- clean (111) surface of copper, surface Cu atom (bonded to 9 Cu, and to I of the adsorbate; level with the adsorbate-free surface's top heavy atom; one of 4 alike) beside intact adsorbed SiH2I2, coverage 1.14 per nm²: PBEsol ΔSCF on r²SCAN+rVV10 geometries (remark: its lab check passed, but had no case like this; partly dissociated, with a bond stretched by over 18%; at best metastable, as a reacted form is lower) core-level Cu 2p3/2 binding energy (from the Fermi level, calibrated to one measured line) 932.72 eV, core-level Cu 2p3/2 binding-energy shift (relative to the substrate's own line) -0.09 eV